First-principles data

Task: estimate the r2SCAN on HSE06 geometries result for a P-on-Si substitution adjacent to the C self-interstitial in 4H-carborundum [P6₃mc] (4H polytype, charge state +1, S = 1, hexagonal Si site, approximately Cs symmetry).
Answer: total spin population on the C atoms 1.66 electrons, total spin population on the P atoms 0.09 electrons and total spin population on the Si atoms 0.26 electrons